First-principles data

Ti6Ni7Al16 [Fm-3m], neutral Ni vacancy (site 2 of 2), 29-atom cell by v2-sregTM → density of states within about 0.4 eV of the Fermi level 0.445 states/eV per atom
intermetallic La5FeAg2(010) slab [Pbam, No. 55], 18.3 Å film by r²SCAN → density of states within about 0.2 eV of the Fermi level 1.012 states/eV per atom
Pb2Sn2Se3Te [Amm2] by rVV10 → calculated band gap 0.26 eV
MgGe2O5 [C2/c, No. 15], substitutional Al impurity at the Ge site (4-fold site), 1 in 8 by GGA-PBEsol (remark: doubtful) → net spin moment of the cell 0.333 μB, largest spin moment on one atom 0.112 μB
KAgF4 (potassium silver fluoride) [I4/mcm, No. 140], substitutional O impurity at the F site, 12.5% O by SCAN → net spin moment of the cell 1 μB, largest spin moment on one atom 0.795 μB
intermetallic Ir3Rh3Ti2 [Pmmm, No. 47] by vdW-DF3-opt1 → density of states within about 0.4 eV of the Fermi level 0.806 states/eV per atom
K2PbSn2Se4 (potassium lead tin selenide) [C2/m, No. 12], substitutional Ge impurity at the Sn site, 1 in 12 by GW (G0W0 from r2SCAN) → calculated widest gap near the Fermi level 1.275 eV, calculated gap between filled and empty levels 1.275 eV
ordered BeHg0.5Zn0.5S2 [Cm, No. 8] by r2SCAN-L → mean electron mass 0.24 m_e
SrBiO2Br [P2_1/m, No. 11], substitutional Sb impurity at the Bi site, 1 in 6 by HSE → lattice constant a 7.145 Å, lattice constant b 4.247 Å, lattice constant c 7.885 Å, mean distance from the doped site to its 4 nearest neighbours 2.099 Å, change in volume per atom -0.511 %
La2RuNi3Si4 [P-4m2], Cu substituting for Ru, 1 in 4 by r²SCAN → substitution energy 1.04 eV
ordered AlP0.5As0.5 [R3, No. 146], substitutional Ge impurity at the Al site (site 3 of 4), 1 in 16 by r2SCAN+rVV10 → calculated widest gap near the Fermi level 0.433 eV, calculated gap between filled and empty levels 0.166 eV
NbRhP (niobium rhodium phosphide) [Pnma, No. 62], neutral antisite Nb on the Rh sublattice, 24-atom cell by HISS → density of states within about 0.4 eV of the Fermi level 0.365 states/eV per atom
intermetallic LaPdAgAl2 [Cmme, No. 67], substitutional Pb impurity at the Al site (5-fold site), 1 in 12 by BEEF-vdW (remark: doubtful: it includes the strain energy of another functional's geometry) → substitution energy 0.84 eV
intermetallic Zr2Ti2PdAu [I-4m2, No. 119] by GGA-PBEsol → bulk modulus 139 GPa
ordered Ga0.5Al0.5P0.25Sb0.25As0.5 [Pm, No. 6] by HSEsol → calculated band gap 1.13 eV
Ti [P6/mmm], Pd substituting for Ti (11-fold site), 1 in 36 by MACE-MPA-0 (machine-learned potential) → substitution energy -0.92 eV
A15 V3Sn [Pm-3n, No. 223], substitutional Ag impurity at the vanadium site, 1 in 24 by HSE → density of states within about 0.4 eV of the Fermi level 0.646 states/eV per atom
intermetallic Zr2Ni2Ag [P4/mbm, No. 127] by optPBE-vdW → density of states within about 0.4 eV of the Fermi level 0.794 states/eV per atom
palmierite-type Ba3Nb2O8 [R-3m], Cs substituting for Ba (4-fold site), 1 in 6 by GGA-PBEsol → net spin moment of the cell 1 μB, largest spin moment on one atom 0.095 μB
GdCuO3 (gadolinium copper oxide) [Pnma, No. 62], (100) slab, 12.5 Å film by MACE-MPA-0 (machine-learned potential) → surface energy 0.97 J/m2
Co2AlGe2 (cobalt aluminum germanide) [P-3m1, No. 164] by GGA-PBEsol → lattice constant a 4.022 Å, lattice constant c 4.712 Å
Ca2LaBiO6 (calcium lanthanum bismuth oxide) [R-3, No. 148], (11-20) slab, 12.0 Å film by r2SCAN+D3(BJ)-ATM → calculated smallest direct gap 2.207 eV
Ag2InBSe4 [I-4, No. 82], substitutional Bi impurity at the Se site, 1 in 16 by HSE (remark: doubtful: differences from other cells or methods may come from unequal k-meshes, smearings or other settings) → largest spin moment on one atom 0.176 μB
ScSCl [Pmmn, No. 59], substitutional Ga impurity at the Sc site, 1 in 8 by rev-vdW-DF2 → substitution energy 4.23 eV